Calculated properties

Within r²SCAN+rVV10, PbPt2I6 (#12) is found to have a density ρ of 6.52 g/cm^3 and a cohesive energy of 2.91 eV per atom.
RbLiBeCl4 (Ama2) was studied in PBE, where its density ρ equals 2.09 g/cm^3, its decomposition energy (negative if stable) equals -4 meV per atom and its cohesive energy equals 3.47 eV per atom.
Within r²SCAN+rVV10, TaNbTe (P4/nmm) is found to have a density ρ of 10.34 g/cm^3, a decomposition energy (negative if stable) of 5 meV per atom, a cohesive energy of 6.21 eV per atom and a D(E_F) of 0.75 per eV per atom.
YPt3B (P4mm) was studied in r2SCAN, where its density ρ equals 14.38 g/cm^3, its cohesive energy equals 6.48 eV per atom and its D(E_F) equals 0.16 per eV per atom.
Within PBE, KLiHfF6 (#131) is found to have a density ρ of 3.96 g/cm^3, a decomposition energy (negative if stable) of 16 meV per atom and a cohesive energy of 5.17 eV per atom.
hexagonal MnPtGa was studied in r2SCAN, where its density ρ equals 11.74 g/cm^3, its cohesive energy equals 4.57 eV per atom and its D(E_F) equals 0.30 per eV per atom.
Within r2SCAN, Cs3CuCoO4 (#2) is found to have a density ρ of 4.58 g/cm^3, a decomposition energy (negative if stable) of 50 meV per atom and a cohesive energy of 3.74 eV per atom.
full-Heusler Ru2VGe was studied in PBE, where its density ρ equals 9.89 g/cm^3, its decomposition energy (negative if stable) equals -77 meV per atom, its cohesive energy equals 6.00 eV per atom and its D(E_F) equals 0.71 per eV per atom.